{"formula": "In3Al2GaN6", "sg": "C2/m", "xc": "r2SCAN", "lowest optical phonon at the zone centre (negative if imaginary) [cm⁻¹]": 135.4}
{"formula": "Ti₃NbIr₂", "sg": "Cmmm, #65", "xc": "r2SCAN", "density [g/cm³]": 11.19, "mean distance to the nearest neighbour [Å]": 2.688, "lattice constant a [Å]": 4.464, "lattice constant b [Å]": 13.47, "lattice constant c [Å]": 3.066, "mean distance from the Nb site to its 8 nearest neighbours [Å]": 2.723}
{"formula": "BaMgSe2", "sg": "P63/mmc", "xc": "MACE-MPA-0 (machine-learned potential)", "shear modulus (Hill average) [GPa]": 20.72, "Young's modulus (Hill average) [GPa]": 54.44, "elastic constant C11 [GPa]": 72.33, "elastic constant C12 [GPa]": 43.80, "elastic constant C13 [GPa]": 28.94, "elastic constant C33 [GPa]": 91.22}
{"formula": "Mg2Cd3Se3Te2", "sg": "R3m", "xc": "r2SCAN", "volume [Å³/atom]": 30.4}
{"formula": "BN", "sg": "F4̄3m, #216", "case": "under uniaxial strain of +1% in the [001] direction", "experiment": "unstrained BN (cubic, F-43m): band gap = 6.4 eV", "xc": "PBEsol", "calculated band gap [eV]": 4.17}
{"formula": "ordered AlOI₀.₇₅Br₀.₂₅", "sg": "Cm, #8", "xc": "LDA", "remark": "doubtful: it includes the strain energy of another functional's geometry", "energy of formation [eV/atom]": -2.25}
{"formula": "ordered Cs₁.₅Rb₀.₅AuP", "sg": "Pm, #6", "xc": "HSE06", "calculated smallest direct gap [eV]": 1.427}
{"formula": "Y₂VAu₃", "sg": "R3̄m, #166", "xc": "PET-OMat-S (machine-learned potential)", "bulk modulus [GPa]": 84}
{"formula": "Zr₂MoPt", "sg": "Fm3̄m, #225", "xc": "HSE06", "lowest optical phonon at the zone centre (negative if imaginary) [cm⁻¹]": 149.1}
{"formula": "ordered AlP₀.₅As₀.₂₅Sb₀.₂₅", "sg": "P4̄2m, #111", "xc": "GFN1-xTB (tight binding)", "remark": "without LO-TO splitting", "top optical phonon [cm-1]": 393}
{"formula": "B20 CoSi", "case": "under uniaxial strain of -2.4% in the [110] direction", "xc": "HSE12s", "energy relative to the unstrained cell [meV/atom]": 6.115, "uniaxial stress, positive in tension [GPa]": -8.578}
{"formula": "ordered Mg₀.₂₅Zn₀.₇₅O", "sg": "I4̄2m, #121", "case": "under uniaxial strain of +1% in the [100] direction", "xc": "PET-OMat-S+D3(BJ) (machine-learned potential)", "energy relative to the unstrained cell [meV/atom]": 0.256, "uniaxial stress, positive in tension [GPa]": 0.652}
{"formula": "Ga₂AlAs₃", "sg": "Cmc2₁, #36", "xc": "optPBE-vdW", "mean electron mass [m_e]": 0.04}
{"formula": "CaZnIn₅", "sg": "P4/mmm, #123", "xc": "HSE06", "density of states within about 0.2 eV of the Fermi level [states/eV per atom]": 0.339}
{"formula": "KTlI₂", "sg": "R3m, #160", "xc": "HSE06", "elastic constant C13 [GPa]": 9.25, "elastic constant C33 [GPa]": 24.04, "elastic constant C44 [GPa]": 7.10, "Poisson's ratio (Hill average)": 0.310, "longitudinal speed of sound in a polycrystal [km/s]": 2.068, "transverse speed of sound in a polycrystal [km/s]": 1.085}
{"formula": "CaLaGaSi", "sg": "Amm2, #38", "xc": "mBEEF", "density of states within about 0.2 eV of the Fermi level [states/eV per atom]": 0.374, "mean Fermi velocity [10⁵ m/s]": 3.330}
{"formula": "TaPt₂Al", "sg": "P4/mmm, #123", "xc": "HSE06", "elastic constant C44 [GPa]": 137.2}
{"formula": "CuIn₂AsS₂", "sg": "I4̄m2, #119", "xc": "PET-OMAD-S (machine-learned potential)", "elastic constant C44 [GPa]": 30.03, "Poisson's ratio (Hill average)": 0.340, "longitudinal speed of sound in a polycrystal [km/s]": 4.286, "transverse speed of sound in a polycrystal [km/s]": 2.110, "elastic Debye temperature [K]": 247.7}
{"formula": "TiTaWAl", "sg": "Pmmm, #47", "xc": "rMS-RPBEl", "density of states within about 0.2 eV of the Fermi level [states/eV per atom]": 0.826, "mean Fermi velocity [10⁵ m/s]": 3.288}
{"formula": "Pb3S2Se", "sg": "Cmcm", "xc": "OFR2", "mean electron mass [m_e]": 0.52}
{"formula": "TaTiRu4Rh2", "sg": "P4/mmm", "xc": "PBEsol", "density of states within about 0.2 eV of the Fermi level [states/eV per atom]": 1.051, "shear modulus (Hill average) [GPa]": 137.2, "Young's modulus (Hill average) [GPa]": 355.0, "elastic constant C11 [GPa]": 500.6, "elastic constant C12 [GPa]": 136.1, "elastic constant C13 [GPa]": 229.8}
{"formula": "Ca6S5Se", "sg": "C2/m", "case": "-1% uniaxial strain along [100]", "xc": "HSE06", "calculated smallest direct gap [eV]": 3.934}
{"formula": "Mg₆HfO₈", "sg": "Fm3̄m, #225", "case": "at the lattice parameters of Mg₆GeO₈", "xc": "DD-RSH-CAM+SOC", "calculated band gap [eV]": 8.82}
{"formula": "Sc₆In₃PN₂", "sg": "C2/m, #12", "xc": "PET-OMat-S (machine-learned potential)", "lowest optical phonon at the zone centre (negative if imaginary) [cm⁻¹]": 78.60}